DFT results

La2Pd3InSn4 (space group P-4m2), neutral Sn vacancy (site 2 of 3), 30-atom cell, from the pure elements by WC (remark: doubtful: it includes the strain energy of another functional's geometry) → E_form 2.17 eV
Al3 Cu1 Ru2 (space group Cmmm, no. 65), (010) face, 6.2 Å film by LDA → computed energy gap 0.00 eV
Ba2BiSbO6 (space group C2/m), (010) surface, 6.0 Å film by BEEF-vdW (remark: doubtful: it includes the strain energy of another functional's geometry) → surface formation energy 0.77 J/m^2
Al1 Ni2 Ti2 (space group P4/mbm, no. 127), (100) face, 6.7 Å film by r2SCAN → electronic DOS in a window of about ±0.2 eV centered on the Fermi energy 0.987 states/eV per atom
W2RuNi2Si4 (space group P3m1) by HISS → electronic DOS in a window of about ±0.2 eV centered on the Fermi energy 0.302 states/eV per atom
Co2 Sn3 Y3 (space group P1̄, no. 2), Bi on the Sn site (3-fold site), 1 in 12 by PBEsol → substitution energy E_sub 0.60 eV
Se6 Ta1 Te2 W3 (space group P6̄m2, no. 187) by r2SCAN+rVV10 → unit cell dimension a 3.394 Å, c lattice constant 26.74 Å
Cd1 Mg1 S4 Zn2 (space group I4̄2m, no. 121), Cu on the Zn site, 1 in 8 by r2SCAN → net spin magnetisation per cell 1 Bohr magnetons, maximum local spin moment 0.388 Bohr magnetons
Cu2 La3 Zn7 (space group C2/m, no. 12) by MACE-MPA-0 (machine-learned potential) → VRH shear modulus G 26.67 GPa, Hill-averaged Young's modulus 69.83 GPa, stiffness matrix element C11 93.36 GPa, stiffness matrix element C12 42.18 GPa, stiffness matrix element C13 47.00 GPa, stiffness matrix element C33 90.52 GPa
S3 Sr2 Y1 (space group P3̄m1, no. 164) by r2SCAN → electronic DOS in a window of about ±0.2 eV centered on the Fermi energy 0.249 states/eV per atom
Ag1 Au1 Ga4 Pt2 (space group Pm, no. 6) by PBEsol → electronic DOS in a window of about ±0.4 eV centered on the Fermi energy 0.269 states/eV per atom, highest Gamma-point phonon wavenumber of the calculated cell 225.9 cm^-1, energy relative to the composition-weighted average of PtAuGa₂ and PtAgGa₂ in their Pmc21 forms -2.957 meV atom⁻¹
Fe10 Si2 Zr1 (space group C2/m, no. 12) by LDA → electronic DOS in a window of about ±0.4 eV centered on the Fermi energy 0.813 states/eV per atom, electron spin polarization in an energy window around EF -17.10 %, maximum local spin moment 2.465 Bohr magnetons
Ba6 Ni1 Sr8 (space group R3̄, no. 148), (112̄0) face, 11.3 Å film by BEEF-vdW → work function φ 2.54 eV
W2As3 (space group C2/m), Ir substituting for W (8-fold site), 1 in 12 by vdW-DF2 (remark: doubtful: it includes the strain energy of another functional's geometry) → substitution energy E_sub -0.10 eV
Sn1 Zr2 (space group Pnma, no. 62), (100) face, 8.9 Å film by PBEsol → work function φ 3.72 eV
Mg5Ga4Al4 (space group I4/m), (100) surface, 7.7 Å film by BEEF-vdW (remark: doubtful: it includes the strain energy of another functional's geometry) → surface formation energy 0.86 J/m^2